Task: estimate the r2SCAN-D4//ωB97X-D3(BJ) result for the gas-phase ion-pair formation e⁻ + GeF3Br → GeF3⁺ + Br⁻ + e⁻ (remark: not checked against measurements).
Answer: minimum energy thermochemically required for the reaction at 0 K 10.24 eV

Task: estimate the CCSD(T)//ωB97X-D3(BJ) result for the gas-phase ion-pair formation e⁻ + SiI(NMe2) → SiI⁺ + NMe2⁻ + e⁻ (remark: not checked against measurements).
Answer: minimum energy thermochemically required for the reaction at 0 K 10.61 eV

Task: estimate the r2SCAN-D4//ωB97X-D3(BJ) result for the gas-phase ion-pair formation e⁻ + PCl2(NEtMe) → PCl(NEtMe)⁺ + Cl⁻ + e⁻ (remark: not checked against measurements).
Answer: minimum energy thermochemically required for the reaction at 0 K 6.46 eV

Task: estimate the ωB97M-V//ωB97X-D3(BJ) result for the gas-phase DEA reaction WCl2Br3 + e⁻ → WCl2Br2 + Br⁻ (remark: not checked against measurements).
Answer: minimum energy thermochemically required for the reaction at 0 K -1.37 eV

Q: What does B2GP-PLYP-D3(BJ)//ωB97X-D3(BJ) give for the gas-phase dissociative electron attachment e⁻ + Si(CH2tBu)F3 → Si(CH2tBu)F2 + F⁻ (remark: not checked against measurements)?
A: The minimum energy thermochemically required for the reaction at 0 K is 3.60 eV.

Q: What does r2SCAN-D4//ωB97X-D3(BJ) give for the gas-phase dissociative electron attachment e⁻ + HfCp(OH)2 → HfCp(OH) + OH⁻ (remark: not checked against measurements)?
A: The minimum energy thermochemically required for the reaction at 0 K is 3.98 eV.

Q: What does ωB97M-V//ωB97X-D3(BJ) give for the gas-phase dissociative ionization e⁻ + Hacnac → CH3NHC(CH3)CHCO + CH3⁺ + 2 e⁻ (parent molecule: 4-methylamino-3-penten-2-one)?
A: The minimum energy thermochemically required for the reaction at 0 K is 13.41 eV.

Q: What does B2GP-PLYP-D3(BJ)//ωB97X-D3(BJ) give for the gas-phase dissociative electron attachment e⁻ + AlMe2(OCH2CF3) → AlMe(OCH2CF3)⁻ + CH3 (remark: not checked against measurements)?
A: The minimum energy thermochemically required for the reaction at 0 K is 2.10 eV.

Task: estimate the ωB97M-V//ωB97X-D3(BJ) result for the gas-phase dissociative electron attachment e⁻ + AlMe2(tBu) → AlMe2⁻ + tBu (remark: not checked against measurements).
Answer: minimum energy thermochemically required for the reaction at 0 K 2.11 eV

Task: estimate the B2GP-PLYP-D3(BJ)//ωB97X-D3(BJ) result for the process e⁻ + NiCl(NH2) → NiCl⁻ + NH2 (DEA, gas phase) (remark: not checked against measurements; a ground state's spin is unsure).
Answer: minimum energy thermochemically required for the reaction at 0 K 1.93 eV

Task: estimate the CCSD(T)//ωB97X-D3(BJ) result for the gas-phase DEA reaction ReO2F2 + e⁻ → ReOF2 + O⁻ (remark: not checked against measurements; some of this molecule's thresholds have a large triples correction).
Answer: minimum energy thermochemically required for the reaction at 0 K 4.25 eV

Task: estimate the B2GP-PLYP-D3(BJ)//ωB97X-D3(BJ) result for the gas-phase ion-pair process e⁻ + Si(NH2)2 → Si(NH2)⁺ + NH2⁻ + e⁻ (remark: not checked against measurements).
Answer: minimum energy thermochemically required for the reaction at 0 K 10.36 eV

Q: What does B2GP-PLYP-D3(BJ)//ωB97X-D3(BJ) give for the gas-phase ion-pair formation e⁻ + HfEt(NMe2)2 → HfEt(NMe2)⁺ (rearranged) + NMe2⁻ + e⁻ (remark: not checked against measurements)?
A: The minimum energy thermochemically required for the reaction at 0 K is 9.26 eV.

Task: estimate the B2GP-PLYP-D3(BJ)//ωB97X-D3(BJ) result for the gas-phase ion-pair formation e⁻ + CH3C≡CH → C2H⁻ + CH3⁺ + e⁻ (parent molecule: propyne) (remark: not checked against measurements).
Answer: minimum energy thermochemically required for the reaction at 0 K 12.22 eV

Task: estimate the r2SCAN-D4//ωB97X-D3(BJ) result for the NO2⁺ + Cl + 2e⁻ channel in electron ionization of gaseous ClNO2 (remark: not checked against measurements).
Answer: minimum energy thermochemically required for the reaction at 0 K 11.23 eV

Q: What does B2GP-PLYP-D3(BJ)//ωB97X-D3(BJ) give for the gas-phase dissociative ionization e⁻ + SiMe3(NC4H8) → SiMe2(NC4H8) + CH3⁺ + 2 e⁻ (ligand: pyrrolidino) (remark: not checked against measurements)?
A: The minimum energy thermochemically required for the reaction at 0 K is 13.55 eV.

Task: estimate the ωB97M-V//ωB97X-D3(BJ) result for the gas-phase dissociative electron attachment e⁻ + MoCl3Br → MoCl3⁻ + Br (remark: not checked against measurements).
Answer: minimum energy thermochemically required for the reaction at 0 K 0.10 eV

Task: estimate the PBE0-D3(BJ)//ωB97X-D3(BJ) result for the gas-phase dissociative electron attachment e⁻ + MoOBr4 → MoBr4 + O⁻ (remark: not checked against measurements).
Answer: minimum energy thermochemically required for the reaction at 0 K 3.00 eV

Task: estimate the PBE0-D3(BJ)//ωB97X-D3(BJ) result for the gas-phase DEA reaction InH2Br + e⁻ → InHBr + H⁻ (remark: not checked against measurements).
Answer: minimum energy thermochemically required for the reaction at 0 K 2.18 eV

Q: What does r2SCAN-D4//ωB97X-D3(BJ) give for the gas-phase ion-pair formation e⁻ + TaH2F2 → TaH2F⁺ + F⁻ + e⁻ (remark: not checked against measurements)?
A: The minimum energy thermochemically required for the reaction at 0 K is 11.32 eV.

Q: What does r2SCAN-D4//ωB97X-D3(BJ) give for the gas-phase dissociative ionization e⁻ + SnMeI3 → SnMeI2 + I⁺ + 2 e⁻ (remark: not checked against measurements)?
A: The minimum energy thermochemically required for the reaction at 0 K is 12.83 eV.

Task: estimate the ωB97M-V//ωB97X-D3(BJ) result for the gas-phase DEA reaction TeCl4 + e⁻ → TeCl3 + Cl⁻ (remark: not checked against measurements).
Answer: minimum energy thermochemically required for the reaction at 0 K -1.12 eV

Task: estimate the PBE0-D3(BJ)//ωB97X-D3(BJ) result for the gas-phase ion-pair formation e⁻ + Pt(CO)2(CNMe) → Pt(CO)(CNMe)⁻ + CO⁺ + e⁻ (CNMe: methyl isocyanide) (remark: not checked against measurements).
Answer: minimum energy thermochemically required for the reaction at 0 K 14.27 eV

Task: estimate the r2SCAN-D4//ωB97X-D3(BJ) result for the gas-phase dissociative ionization e⁻ + Mo(NtBu)(NH2)2 → Mo(NH2)2 + NtBu⁺ (rearranged) + 2 e⁻ (remark: not checked against measurements; a ground state's spin is unsure).
Answer: minimum energy thermochemically required for the reaction at 0 K 10.19 eV

Q: What does ωB97M-V//ωB97X-D3(BJ) give for the gas-phase dissociative ionization e⁻ + PhCHO → Ph + HCO⁺ + 2 e⁻ (parent molecule: benzaldehyde)?
A: The minimum energy thermochemically required for the reaction at 0 K is 12.42 eV.

Q: What does r2SCAN-D4//ωB97X-D3(BJ) give for the SbCl(NCO)⁺ + Cl + 2e⁻ channel in electron ionization of gaseous SbCl2(NCO) (remark: not checked against measurements)?
A: The minimum energy thermochemically required for the reaction at 0 K is 11.55 eV.

Q: What does PBE0-D3(BJ)//ωB97X-D3(BJ) give for dissociative electron capture by SnCl3(OH) in the gas phase giving SnCl3 + OH⁻ (remark: not checked against measurements)?
A: The minimum energy thermochemically required for the reaction at 0 K is 1.86 eV.

Q: What does ωB97M-V//ωB97X-D3(BJ) give for the gas-phase dissociative ionization e⁻ + AlMe(NH2)2 → Al(NH2)2⁺ + CH3 + 2 e⁻ (remark: not checked against measurements)?
A: The minimum energy thermochemically required for the reaction at 0 K is 10.24 eV.

Task: estimate the PBE0-D3(BJ)//ωB97X-D3(BJ) result for the gas-phase dissociative electron attachment e⁻ + VO(OH) → V(OH)⁻ + O (remark: not checked against measurements).
Answer: minimum energy thermochemically required for the reaction at 0 K 5.57 eV

Q: What does CCSD(T)//ωB97X-D3(BJ) give for the gas-phase dissociative ionization e⁻ + Zn(NMe2) → Zn⁺ + NMe2 + 2 e⁻ (remark: not checked against measurements)?
A: The minimum energy thermochemically required for the reaction at 0 K is 9.90 eV.

Task: estimate the ωB97M-V//ωB97X-D3(BJ) result for the gas-phase dissociative electron attachment e⁻ + AlH(NCO) → Al(NCO) + H⁻ (remark: not checked against measurements).
Answer: minimum energy thermochemically required for the reaction at 0 K 0.65 eV

Task: estimate the r2SCAN-D4//ωB97X-D3(BJ) result for the gas-phase dissociative ionization e⁻ + PH(NHMe)2 → P(NHMe)2⁺ + H + 2 e⁻ (remark: not checked against measurements).
Answer: minimum energy thermochemically required for the reaction at 0 K 8.74 eV